| formula | symmetry | functional | result |
|---|---|---|---|
| PN2H | P2/c | r2SCAN | average QTAIM charge of P 3.69 e; average QTAIM charge of N -2.08 e; average QTAIM charge of H 0.47 e |
| BaCu2InSe4 | I-42m | r²SCAN+rVV10 | average QTAIM charge of Ba 1.45 e; average QTAIM charge of Cu 0.48 e; average QTAIM charge of In 1.12 e; average QTAIM charge of Se -0.88 e |
| SrPt2ZnSi2 | P-3m1 | r2SCAN | average QTAIM charge of Sr 1.44 e; average QTAIM charge of Pt -1.64 e; average QTAIM charge of Zn 0.62 e; average QTAIM charge of Si 0.61 e |
| FeNiPt3 | C2/c | r2SCAN | average QTAIM charge of Fe 0.94 e; average QTAIM charge of Ni 0.38 e; average QTAIM charge of Pt -0.44 e |
| TlGaSnSe3 | Cmcm | r²SCAN+rVV10 | average QTAIM charge of Tl 0.57 e; average QTAIM charge of Ga 0.99 e; average QTAIM charge of Sn 0.96 e; average QTAIM charge of Se -0.84 e |
| KAgHfS3 | P21/m | r2SCAN | average QTAIM charge of K 0.84 e; average QTAIM charge of Ag 0.26 e; average QTAIM charge of Hf 2.24 e; average QTAIM charge of S -1.12 e |
| Ga2AlN3 | Imm2 | r2SCAN | average QTAIM charge of Ga 1.63 e; average QTAIM charge of Al 2.48 e; average QTAIM charge of N -1.92 e |
| Y3ZnC3 | Pmma | r²SCAN+rVV10 | average QTAIM charge of Y 1.75 e; average QTAIM charge of Zn -0.90 e; average QTAIM charge of C -1.45 e |
| Rb4AgF5 | I4 | r2SCAN | average QTAIM charge of Rb 0.88 e; average QTAIM charge of Ag 0.72 e; average QTAIM charge of F -0.85 e |
| C7H5Cl2O2Re | P2_1/m | r²SCAN+rVV10 | average QTAIM charge of Re 1.52 e; average QTAIM charge of H 0.16 e; average QTAIM charge of C 0.17 e; average QTAIM charge of O -1.19 e; average QTAIM charge of Cl -0.56 e |
| MoIr5 | Cmmm | r2SCAN | average QTAIM charge of Mo 1.25 e; average QTAIM charge of Ir -0.25 e |
| SrRuIn4 | Cmcm | r2SCAN | average QTAIM charge of Sr 1.34 e; average QTAIM charge of Ru -0.99 e; average QTAIM charge of In -0.09 e |
| Na4Ga3Si3O12Cl sodalite | - | r2SCAN | average QTAIM charge of Na 0.89 e; average QTAIM charge of Ga 2.00 e; average QTAIM charge of Si 3.32 e; average QTAIM charge of O -1.56 e; average QTAIM charge of Cl -0.87 e |
| CsMgVCl6 | C2 | r²SCAN+U+rVV10 | average QTAIM charge of Cs 0.90 e; average QTAIM charge of Mg 1.74 e; average QTAIM charge of V 1.80 e; average QTAIM charge of Cl -0.74 e |
| Ca3Fe2Ga2O10 | Pc | r²SCAN+U | average QTAIM charge of Ca 1.59 e; average QTAIM charge of Fe 1.94 e; average QTAIM charge of Ga 1.92 e; average QTAIM charge of O -1.25 e |
| La4Mg3Fe2 | P2/m | r2SCAN | average QTAIM charge of La 0.83 e; average QTAIM charge of Mg -0.13 e; average QTAIM charge of Fe -1.48 e |